Computed values

compound  space group  system  method  remark  result
splitting of surface-bound Si₂H₆ into adsorbed SiH₃SiH₂ and one hydrogen adatom on the silicon-terminated (112) face of tetragonal MoSi₂ precovered with 7.3 oxygen atoms per square nanometer  -  in-plane cell area 1.24 nm²  harmonic transition-state theory on RPBE//rev-vdW-DF2  the layer has a lower arrangement that the search missed; the surface itself rearranges; counts from the reactant's rearranged layer; may include a further rebuilding of the surface; a lower path may have been missed; any barrier to entering the layer is left out  common logarithm of the reaction probability per surface collision from the gas phase at 300 °C, layer blocking not included -8.6
8-formula-unit CaTiO₃ perovskite supercell with 5 Zr substituted for Ti  -  a single unstressed quasi-random cell  DFT (LDA)  not checked against measurements  formation energy relative to 0.375 perovskite CaTiO₃ + 0.625 perovskite CaZrO₃ 73.1 meV per formula unit
non-crystalline Ga₂O₃  -  O atom (bonded to 3 Ga at 1.88 to 1.92 Å) (the lower in coupling of 2 such), undefected host, quenched structure no. 2  HSE06 on r2SCAN geometries  such values missed their lab check; a learned potential made the glass  ¹⁷O NMR quadrupolar coupling parameter C_Q 5.37 MHz
wurtzite Al0.75Sc0.25N with Hf on 4.17% of the cation sites and C on 4.17% of the anion sites  -  stress-free, one quasi-random Al34Sc12Hf2C2N46 cell, single domain  DFT-PBEsol  the same calculation in r2SCAN+rVV10 missed its lab check  piezoelectric modulus d33 24.7 pm/V; piezoelectric modulus d31 -8.7 pm/V; piezoelectric modulus d15 -2.4 pm/V; d33,f of a substrate-clamped film along the c axis 13.46 pm/V
AlB2-type LuB₂  P6/mmm, no. 191  r2SCAN-relaxed structure  r2SCAN + spin-orbit coupling + Boltzmann transport with a constant relaxation time  the same calculation in r2SCAN missed its lab check on Hall coefficients for a constant mean free path  ordinary Hall effect (OHE) coefficient in a weak a-axis magnetic field at 295 K (negative for electrons) 0.821 ×10⁻¹⁰ m³/C; low-field ordinary Hall coefficient R_H at 295 K for B ∥ c 0.009 ×10⁻¹⁰ m³/C; direction-averaged ordinary low-field Hall coefficient R_H at 295 K (negative for electrons) 0.551 ×10⁻¹⁰ m³/C
diamond-cubic Ge  Fd-3m  Re on Ge's site, charge -1, no free-carrier scattering, 1e20 defects/cm³  r2SCAN + T-matrix and Boltzmann transport  this method missed its lab check on dopants that give free carriers  k_L (T = 200 K) 54.9 W/(m·K); k_L (T = 400 K) 30.6 W/(m·K); k_L (T = 600 K) 21.3 W/(m·K)
GaAs  -  substitutional F on the As site (F(As)), q = 0, F displaced into an interstitial–vacancy-like geometry, n_def = 1 × 10²⁰ cm⁻³  HSE06 (partly with r2SCAN force constants) + T-matrix and Boltzmann transport  the same calculation in r2SCAN missed its lab check  κ_lat at 300 K with boundary scattering (L = 20 nm) 4.99 W/(m·K); κ_lat at 300 K with boundary scattering (L = 100 nm) 8.61 W/(m·K); κ_lat at 300 K with boundary scattering (L = 1000 nm) 13.7 W/(m·K)
polar orthorhombic (Pca21) ZrO2 with La on 12.5% of the cation sites and Ta on 12.5% of the cation sites  -  stress-free, one quasi-random Zr24La4Ta4O64 cell  r2SCAN+rVV10  not checked against measurements; the polar phase is strongly distorted  mean high-frequency relative permittivity 4.99
one Br atom on free-standing graphene with a single C vacancy  -  -  rev-vdW-DF2 on r2SCAN+rVV10 geometries  barely checked against measurements  E_b (most stable site, vs. free atom, positive when bound) 2.69 eV; energy relative to ½ Br2 (at its deepest site) -1.45 eV
anatase polymorph of TiO₂ with 1 O-site vacancy and substitution of 2 Ti by B per 12 formula units  -  minimum-energy configuration among those examined, no residual stress, sp. gr. P1, anatase parent-cell axes (a ≤ b), monodomain at constant strain and 0 K  DFT-PBEsol  the same calculation in r2SCAN+rVV10 missed its lab check; the cell is polar, so this may be a frozen ferroelectric's response  effective k value along b over ±1 MV/cm 36.8; induced polarization along b at 1 MV/cm (stiffer sense) 3.17 μC cm⁻²; energy-storage density W at E = 1 MV/cm (E ∥ b, stiffer polarity) 1.57 J/cm³; induced dipole moment per unit volume at 1 MV/cm along the dielectrically softer sense of b 3.17 μC cm⁻²; dielectric energy density at 1 MV/cm applied in the more easily polarised sense of the b axis 1.58 J/cm³
corundum (Al₂O₃)  -  substitutional Mo on the Al site (Mo(Al)), q = +3, defect density 1×10²⁰ cm⁻³, without phonon-carrier scattering, orientational average  PBEsol (partly with r2SCAN force constants) + T-matrix and Boltzmann transport  the same calculation in r2SCAN missed its lab check on dopants that give free carriers; the defect's scattering is probably a little low; may not be converged in the phonon mesh  κ_lat at 300 K with boundary scattering (L = 20 nm) 9.54 W/(m·K); κ_lat at 300 K with boundary scattering (L = 100 nm) 14.1 W/(m·K); κ_lat at 300 K with boundary scattering (L = 1000 nm) 20.1 W/(m·K)
adsorbate-free Mo(110)  -  surface Mo atom (bonded to 10 Mo, and to Cl of the adsorbate; level with the adsorbate-free surface's top heavy atom; one of 8 alike) beside the adsorbed product of the step MoCl3* → MoCl2* + Cl* (earlier: MoCl5 dissociates at its bond to Cl, then the fragment gives Cl to the face), coverage = 0.89/nm2  RPBE ΔSCF on r2SCAN+rVV10 geometries  its lab check passed, but had no case like this; the product may have lower forms  Mo 3d5/2 core-level binding energy relative to E_F (calibrated against one experimental peak) 227.73 eV; Mo 3d5/2 BE shift from the substrate signal -0.17 eV